Calculated properties

With PBEsol, we obtain for the band of the torsion of OH bonded to Si (one mode per cell) at the reacting site after the step O-H* + Mo(NtBu)2(NMe2)2 → O-Mo(NtBu)2(NMe2)* + HNMe2 on (101)-oriented alpha-cristobalite SiO2 with 4.9 Q3 Si-OH surface sites per nm² (1.6 nm² cell) (remark: not checked against measurements; the product may have lower forms; rough, from few k-points) an infrared intensity (per cell, summed over both in-plane directions) of 3.5 km/mol. Calculations on the band of the O-H stretch of OH bonded to two Hf (one mode per cell) at the reacting site after the step O-H* + HfCl4 → O-HfCl3* + HCl on hydroxylated monoclinic HfO2(-111), with 2.3 terminal OH and 2.3 bridging OH per nm² (1.3 nm² cell) with PBEsol (remark: not checked against measurements; the product may have lower forms; rough, from few k-points) yield an infrared intensity (per cell, summed over both in-plane directions) of 210 km/mol. With r2SCAN+rVV10, we obtain for the band of the rock of CH3 bonded to Si (mixed with the wag of SiH2 bonded to C and Ge; 2 modes per cell) at the reacting site after the step SiH3CH3(g) → SiH2CH3* + H* (at neighbouring atoms of two dimers in one row (bare Ge and bare Ge)) on Si(001)-2×1 surface without adsorbates (2.4 nm² cell) (remark: not checked against measurements; this method's intensities are noisy on Si and Ge, and weak ones by twofold or more; the product may have lower forms) an infrared intensity (per cell, field normal to the surface) of 94 km/mol. With PBEsol, we obtain for the band of the N-H stretch of hydrogen-bonded NH bonded to two Si (mixed with the antisymmetric C-H stretch of CH2 bonded to C and Si; the lower in wavenumber of 2 such; 2 modes per cell) at the reacting site after the step N-H* + Si(nPr)Cl3 → N-Si(nPr)Cl2* + HCl on β-Si3N4(0001) with 6.0 NH2/nm² and 6.0 NH/nm² (1.5 nm² cell) (remark: not checked against measurements; the product may have lower forms) an infrared intensity (per cell, field normal to the surface) of 140 km/mol.